Calculated properties

ZrSSe, sheet, +1.6% biaxial strain in its plane
functional: WC
remark: doubtful
CBM depth below vacuum: 5.10 eV